Calculated properties

GdIn6GaSe20 (P1) by r²SCAN+rVV10 -> formation enthalpy -0.55 eV atom⁻¹
hexagonal C1 Lu2 Y1 (P63mc) by r²SCAN+D4 -> formation enthalpy -0.35 eV atom⁻¹